Calculated properties

- a regular Si-Si bond with added H and F near the interface of Si4O5N2 on Si(001), 1.0 Å into the Si from interface 1: TASK (remark: one site in one model; a metastable level in HSE06; its rebonding leaves an atom further out short of a bond; the defect moves or rebonds away from this site; the same calculation in HSE06 missed its lab check) transition level above valence band of Si (+2/+1) 0.39 eV
- interstitial O near the interface of Hf0.5Zr0.5O2/SiO2 on Si(001), 0.7 Å into the amorphous SiO2 from interface 2, the first interface of SiO2 with Hf0.5Zr0.5O2, bonded to 1 Hf + 2 Zr at charge 0, bonded to 1 Hf + 2 Si at charge -2: HISS (remark: one site in one model; one charge is only metastable; its depth differs with its charge; the same calculation in HSE06 missed its lab check) transition level above valence band of Si (-1/-2) -2.71 eV
- interstitial O near the SiO2/(001) Si interface stretched biaxially by 1.5%, 5.1 Å into the amorphous SiO2 from interface 2, bonded to 1 O + 1 Si at charge 0, bonded to 2 Si at charge -2: TASK (remark: one site in one model; the defect moves or rebonds away from this site; not converged with the cell's size; its depth differs with its charge; the same calculation in HSE06 missed its lab check) transition level above valence band of Si (-1/-2) 0.04 eV
- an O vacancy near the interface of ZrO2/SiO2 on Si(001), 2.8 Å into the amorphous ZrO2 from interface 3, the second interface of SiO2 with ZrO2, at a site bonded to 4 Zr: HSE06 hybrid DFT (remark: one site in one model; the glass itself may hold the carrier; the defect moves or rebonds away from this site; a lower structure may be missing; this method missed its lab check) transition level above valence band of Si (+2/0) 0.77 eV, transition level below conduction band of Si (+2/0) 0.36 eV, transition level above valence band of amorphous ZrO2 (+2/0) 4.02 eV, transition level below conduction band of amorphous ZrO2 (+2/0) 1.04 eV, transition level above valence band of amorphous SiO2 (+2/0) 4.62 eV, transition level below conduction band of amorphous SiO2 (+2/0) 2.85 eV
- interstitial C near the interface of HfO2/SiO2 on Si(001) (model 2), 0.1 Å into the amorphous SiO2 from interface 3, the second interface of SiO2 with HfO2, bonded to 2 O + 1 Si at charge +2, bonded to 1 Hf + 1 O + 1 Si at charge -1: HISS (remark: one site in one model; includes a wider rearrangement of the stack; the same calculation in HSE06 missed its lab check) transition level above valence band of Si (0/-1) 1.32 eV
- an O vacancy with added 2 H near the interface of HfO2 on Si(001), 2.7 Å into the amorphous HfO2 from interface 1, the upper (001) face of Si against HfO2: r2SCAN meta-GGA (remark: one site in one model; one charge is only metastable; the passivant doesn't stay bonded at the defect; the same calculation in HSE06 missed its lab check) transition level above valence band of Si (+4/+2) -0.30 eV
- Si vacancy near the Al2O3/Si(001) interface, 8.6 Å into the Si from interface 2, the lower (001) face of Si against Al2O3, at a site bonded to 4 Si: HSE06 hybrid DFT (remark: one site in one model; a nearby site is lower; a lower state of another sort isn't counted; not converged with the cell's size; this method missed its lab check) transition level above valence band of Si (-1/-2) 0.90 eV, transition level below conduction band of Si (-1/-2) 0.22 eV, transition level above valence band of amorphous Al2O3 (-1/-2) 4.30 eV, transition level below conduction band of amorphous Al2O3 (-1/-2) 1.13 eV
- an N vacancy with added O near the interface of Si3N4 on Si(001), 2.1 Å into the amorphous Si3N4 from interface 1: TASK (remark: one site in one model; one charge is only metastable; the same calculation in HSE06 missed its lab check) transition level above valence band of Si (+1/0) 1.30 eV
- a Si vacancy near the interface of Si2N2O on Si(001), 0.9 Å into the Si from interface 2, at a site bonded to 1 N + 1 O + 2 Si: r2SCAN meta-GGA (remark: one site in one model; one charge is only metastable; its rebonding leaves an atom further out short of a bond; the same calculation in HSE06 missed its lab check) transition level above valence band of Si (+2/+1) -0.39 eV